Computed values

CdTe (cadmium telluride), V_Te–V_Te, charge 0, atom: Cd with 3 Te at 2.77 Å, 3.4 Å from the defect / r2SCAN / Cd Bader charge q (ground state): 0.57 e / Bader charge difference Δq of Cd (defective minus pristine crystal): -0.03 e
TiSi2 (titanium disilicide) (space group Fddd), one excess Cd atom, having taken the site of one Si, which it pushed off / r2SCAN / Cd Bader charge: -0.15 e / μ(Cd): 0 μ_B / defect relaxation volume: 27.9 Å³ / shortest cadmium-silicon distance: 2.60 Å / shortest cadmium-titanium distance: 2.71 Å
WSi2 (tungsten disilicide) (space group I4/mmm), Cd_Si / r2SCAN / Cd Bader charge: 0.01 e / μ(Cd): 0 μ_B / defect relaxation volume: 8.3 Å³ / shortest cadmium-silicon distance: 2.61 Å / shortest cadmium-tungsten distance: 2.69 Å
IrSi (iridium monosilicide) (space group Pnma), one excess Cd atom, having taken the site of one Ir, which it pushed off / r2SCAN / Cd Bader charge: 0.42 e / μ(Cd): 0 μ_B / defect relaxation volume: 26.0 Å³ / shortest cadmium-silicon distance: 2.52 Å / shortest cadmium-iridium distance: 2.62 Å
Nb4N3 (space group I4/mmm), Cd_Nb, the lowest of the inequivalent sites / r2SCAN / Cd Bader charge: 0.59 e / μ(Cd): 0 μ_B / defect relaxation volume: 3.7 Å³ / shortest cadmium-nitrogen distance: 2.33 Å / shortest cadmium-niobium distance: 2.83 Å
added Cd atom in a-Si3N4, charge 0, mean over cells / r2SCAN (remark: a learned potential made the glass; the guest binds to a flaw of the glass in some cells) / q_Bader(Cd) at the starting point of migration: 0.91 e / total magnetization at the starting point of the migration path: 0.0 μ_B / shortest interatomic distance to Cd in the initial state of migration: 2.22 Å / lattice strain energy of the amorphous network before the migration jump: 3.96 eV
W2C (ditungsten carbide) (space group P-31m), vacancy-mediated cadmium diffusion, on W's site, paired with a vacancy of W / r2SCAN / QB(Cd, TS) from Bader charge analysis: 0.47 e / Cd magnetic moment at the saddle point: 0.01 μ_B / saddle-point relaxation volume: 3.2 Å³ / d_min(Cd-C) at the TS: 2.17 Å / d_min(Cd-W) at the TS: 2.74 Å
MoN (space group Pnma), Cd migration by the interstitial mechanism, axes b < c < a / r2SCAN / Q_Bader(Cd), lowest-energy state: 0.91 e / μ(Cd) in the lowest-energy state: 0 μ_B / relaxation volume Ω_rel of the lowest-energy state: 29.0 Å³ / closest Cd-N contact in the lowest-energy structure: 2.27 Å / closest Cd-Mo contact in the lowest-energy structure: 2.77 Å